Simulation summary

Crystal  System  Functional  Remark  Result
4H-SiC(0001), with one H on each top Si atom, after replacing 1.0 H per nm² by Br  reaction H(surface) + 1/2 Br2(g) → Br(surface) + 1/2 H2(g), 0.98 nm² cell  r2SCAN+rVV10  this method missed its lab check on metals; on the hexagonally stacked one of this polytype's two terraces  coverage-averaged reaction energy, 0 → this coverage -1.48 eV
Ge(111) bearing one H per top Ge atom, following adsorption of 4.8 H per nm²  reaction H(g) → H(surface), A = 1.25 nm² per surface cell  RPBE//r2SCAN+rVV10  r2SCAN+rVV10 missed its lab check on metals; a rebuilt layer, which a real surface needn't reach  coverage-averaged reaction energy, 0 → this coverage -2.00 eV
initially bare Cu2O(111) with 4.8 O per nm² removed and 2 Cl put in place of each  reaction O(surface) + 2 HCl(g) → 2 Cl(surface) + H2O(g), A = 1.24 nm² per surface cell  RPBE//r2SCAN+rVV10  not checked against measurements; a rebuilt layer, which a real surface needn't reach  coverage-averaged reaction energy, 0 → this coverage -1.74 eV; interval-averaged reaction energy (coverage from 2.4/nm² to the current coverage) -1.38 eV
initially bare monoclinic ZrO2(-111), after replacing 6.8 O per nm² by 2 Br each  reaction O(surface) + 2 HBr(g) → 2 Br(surface) + H2O(g), 1.33 nm² cell  rev-vdW-DF2//r2SCAN+rVV10  not checked against measurements; a rebuilt layer, which a real surface needn't reach  interval-averaged reaction energy (coverage from 5.3/nm² to the current coverage) 0.16 eV
pristine p(2×2)-reconstructed Si0.5Ge0.5(100) slab with tilted dimers after Br adsorption at 9.8 per nm²  reaction HBr(g) → Br(surface) + 1/2 H2(g), A = 1.23 nm² per surface cell  r2SCAN+rVV10  this method missed its lab check on metals; a rebuilt layer, which a real surface needn't reach; one random arrangement of the alloy  coverage-averaged reaction energy, 0 → this coverage -1.27 eV
Si(111), with one F on each top Si atom, after adsorbing 3.5 F per nm²  reaction F(g) → F(surface), 1.15 nm² cell  r2SCAN+rVV10  this method missed its lab check on metals; a rebuilt layer, which a real surface needn't reach  coverage-averaged reaction energy, 0 → this coverage -4.69 eV
rearranged bare β-Si3N4(0001) after chlorine adsorption to a coverage of 4.0 nm⁻²  reaction 1/2 Cl2(g) → Cl(surface), A = 1.50 nm² per surface cell  rev-vdW-DF2//r2SCAN+rVV10  not checked against measurements; a rebuilt layer, which a real surface needn't reach; its edge-sharing tetrahedra may be unusually reactive  coverage-averaged reaction energy, 0 → this coverage -2.30 eV; interval-averaged reaction energy (coverage from 2.7/nm² to the current coverage) -2.68 eV
diamond(111), with one H on each top C atom, after replacing 18.3 H per nm² by F  reaction H(surface) + 1/2 F2(g) → F(surface) + 1/2 H2(g), 0.88 nm² cell  r2SCAN+rVV10  this method missed its lab check on metals  coverage-averaged reaction energy, 0 → this coverage -1.71 eV
HBr/SiO2(0001) (α-quartz, 7.0 molecules nm⁻² adsorbed on the clean siloxane-bridged surface)  reaction HBr(g) → HBr(surface, split or whole), A = 1.44 nm² per surface cell  r2SCAN+rVV10  not checked against measurements; a rebuilt layer, which a real surface needn't reach  coverage-averaged reaction energy, 0 → this coverage -0.58 eV; interval-averaged reaction energy (coverage from 4.9/nm² to the current coverage) -0.21 eV
clean (100) surface of cubic TaN after uptake of 5.2 F atoms/nm²  reaction 1/2 F2(g) → F(surface), A = 0.77 nm² per surface cell  RPBE//r2SCAN+rVV10  not checked against measurements; r2SCAN+rVV10's magnetism here may be an artefact; the starting surface has a lower form  coverage-averaged reaction energy, 0 → this coverage -4.26 eV; interval-averaged reaction energy (coverage from 2.6/nm² to the current coverage) -4.19 eV
GaN(10-10), with one NH2 on each top Ga and one H on each top N, after adsorbing 1.0 HCl per nm²  reaction HCl(g) → HCl(surface, split or whole), 0.99 nm² cell  r2SCAN+rVV10  not checked against measurements  coverage-averaged reaction energy, 0 → this coverage -1.64 eV